DFT results

crystal	space group	system	method	remark	result
hydroxylated bixbyite In₂O₃(111) surface with 3.4 bridging OH groups per nm²	-	C atom (in C3H9Si; bonded to 3 H and Si; one of 3 alike) of the adsorbed product of the step O-H* + SiMe3(NMe2) → O-SiMe3* + HNMe2, coverage 0.56 per nm²	r2SCAN ΔSCF on r2SCAN+rVV10 geometries	not checked against measurements; the product may have lower forms	C 1s core-electron binding-energy shift excluding final-state relaxation, relative to C coordinated by 3 H and Si in gas-phase SiMe₃(NMe₂) -0.02 eV
clean MgO(100) slab	-	C atom (bonded to O and Mo; one of 5 alike) of intact adsorbed Mo(CO)6, coverage 0.71 per nm²	r2SCAN ΔSCF on r2SCAN+rVV10 geometries	not checked against measurements; a bond of the surface opens	initial-state part of the C 1s shift (relative to C bonded to O and Mo in gaseous hexacarbonylmolybdenum) -1.10 eV
hydroxylated α-Al₂O₃(0001) surface with 15.3 bridging OH groups per nm²	-	C atom (in C4H12NSi; bonded to N and 3 C) of the adsorbed product of the step O-H* + SiH2(NHtBu)2 → O-SiH2(NHtBu)* + tBuNH2, coverage 0.73 per nm²	r2SCAN ΔSCF on r2SCAN+rVV10 geometries	not checked against measurements; the product may have lower forms	initial-state part of the C 1s shift (relative to C bonded to N and 3 C in gaseous SiH2(NHtBu)2) -0.05 eV
β-Ga₂O₃	C2/m	C_O-Zr_Ga complex, charge -1, on the Ga site with 6 O at 1.94 to 2.08 Å and the O site with 4 Ga at 1.87 to 2.08 Å, atom: C with 3 Ga at 1.86 to 1.98 Å and 1 Zr at 2.10 Å, part of the defect	r2SCAN ΔSCF	such values missed their lab check	initial-state C 1s binding-energy shift with respect to the C interstitial with charge +4 -10.49 eV
bare, distorted (100) surface of cubic TaN	-	C atom (bonded to H, N and 2 C; one of 2 alike) of intact adsorbed SiH3(NiPr2), coverage 0.65 per nm²	r2SCAN ΔSCF on r2SCAN+rVV10 geometries	not checked against measurements; the thin slab distorts; the surface is metastable, as it has a lower form; the slab is probably too thin, so it may be 0.4 eV off; at best metastable, as a reacted form is lower	initial-state part of the C 1s shift (relative to C bonded to H, N and 2 C in gaseous SiH3(NiPr2), after adding the adsorbate-free surface's work function) 0.24 eV
pristine (001) facet of m-HfO₂	-	C atom (bonded to 2 O, and to O and Hf of the surface) of intact adsorbed CO2, coverage 0.95 per nm²	r2SCAN ΔSCF on r2SCAN+rVV10 geometries	not checked against measurements; the surface is metastable, as it has a lower form	C 1s initial-state shift vs. C bound to 2 O in CO₂(g) 1.15 eV
β-phase Si₃N₄(0001) with F and NH densities of 6.0 and 6.0 per nm²	-	C atom (in C4H10AlO; bonded to 3 H and Al) of reacted AlMe2(OiPr) (split into C4H10AlFO (with F from the slab, on F) and CH3 (on Si)), coverage 0.67 per nm²	r2SCAN ΔSCF on r2SCAN+rVV10 geometries	not checked against measurements; other products may be lower	initial-state part of the C 1s shift (relative to C bonded to 3 H and Al in gaseous AlMe2(OiPr)) -0.02 eV
(101)-oriented α-cristobalite SiO₂ with a single-silanol surface concentration of 4.9 × 10¹⁴ cm⁻²	-	C atom (in C10H28GeO2SbSi2; bonded to 2 H, O and C; one of 2 alike) of the adsorbed product of the step O-Ge(OEt)3* + Sb(SiMe3)3 → O-Ge(OEt)2(Sb(SiMe3)2)* + SiMe3(OEt) (earlier: Ge(OEt)4 binds at O-H and loses OEt as EtOH), coverage 0.61 per nm²	r2SCAN ΔSCF on r2SCAN+rVV10 geometries	not checked against measurements; the product may have lower forms	initial-state part of the C 1s shift (relative to C bonded to 2 H, O and C in gaseous Ge(OEt)4) 0.90 eV
4H-SiC	-	Pd_Si, 4H polytype, charge +2, on the Si site with 4 C at 1.89 to 1.90 Å, atom: C with 3 Si at 1.90 Å and 1 Pd at 2.02 Å, 2.0 Å from the defect	r2SCAN ΔSCF	such values missed their lab check	initial-state contribution to the C 1s core-level shift relative to the same site in the perfect crystal 2.20 eV
bare monoclinic ZrO2(-111)	-	C atom (in C12H10Co2O6; bonded to O, C and 2 Co) of reacted dicobalt hexacarbonyl tert-butylacetylene (rearranged), coverage 0.75 per nm²	r2SCAN ΔSCF on r2SCAN+rVV10 geometries	not checked against measurements; other products may be lower	initial-state part of the C 1s shift (relative to C bonded to O and Co in gaseous CCTBA, a mean over 6 such atoms) 0.16 eV
4H-SiC with SiO₂ films on its polar faces	-	C atom (bonded to 1 H at 1.09 Å and 3 Si at 1.85 to 1.86 Å; bonded to the added H; 3.9 Å into the 4H-SiC from the interface at the Si face (0001) of 4H-SiC) at a Si vacancy with added 2 H (charge -1; spin moment 1 μB; 3.4 Å into the 4H-SiC from the interface at the Si face (0001) of 4H-SiC) in a stack	PBEsol ΔSCF on HSE06 geometries	atoms' shifts narrowly missed their lab check; one small model of the interface	carbon 1s chemical shift excluding final-state screening, referred to the average photoemission line inside the defect-free SiC (4H polytype) -0.83 eV; final-state (FS) part of the carbon 1s photoemission line shift from the interior average of the 4H-SiC in the absence of the defect 0.27 eV
O-covered Ir(111) (0.25 ML, fcc sites, 2×2)	-	C atom (in C4H11NSi; bonded to 3 H and C; one of 2 alike) of reacted SiH3(NEt2) (split into C4H11NSi (on Ir and O), OH (with O from the slab, with no bond to the surface) and H (on Ir)), coverage 0.98 per nm²	r2SCAN ΔSCF on r2SCAN+rVV10 geometries	not checked against measurements; other products may be lower	initial-state part of the C 1s shift (relative to C bonded to 3 H and C in gaseous SiH3(NEt2), after adding the adsorbate-free surface's work function) 1.29 eV
hydroxylated (0001) surface of hexagonal La₂O₃ with 10.0 OH groups per nm²	-	C atom (in C3H7AlO; bonded to H, O and 2 C) of the adsorbed product of the step O-H* + O-AlMe(OiPr)* → (O)2Al(OiPr)* + CH4 (earlier: AlMe2(OiPr) monomer binds at O-H and loses Me as CH4), coverage 0.83 per nm²	r2SCAN ΔSCF on r2SCAN+rVV10 geometries	not checked against measurements; one of several forms of this termination; the surface is metastable, as it has a lower form; the product may have lower forms	initial-state part of the C 1s shift (relative to C bonded to H, O and 2 C in gaseous AlMe2(OiPr)) -0.45 eV
bare Ni(111) surface	-	C atom (in C2H5S; bonded to 3 H and C) of reacted EtSH (split into C2H5S (on Ni) and H (on Ni)), coverage 1.20 per nm²	r2SCAN ΔSCF on r2SCAN+rVV10 geometries	not checked against measurements; other products may be lower	initial-state part of the C 1s shift (relative to C bonded to 3 H and C in gaseous EtSH, after adding the adsorbate-free surface's work function) 0.98 eV
bare Co(0001) surface	-	C atom (bonded to H, C and N; one of 2 alike) of intact adsorbed 1,3-dimethylimidazol-2-ylidene, coverage 1.19 per nm²	r2SCAN ΔSCF on r2SCAN+rVV10 geometries	not checked against measurements	initial-state part of the C 1s shift (relative to C bonded to H, C and N in gaseous IMe, after adding the adsorbate-free surface's work function) 2.06 eV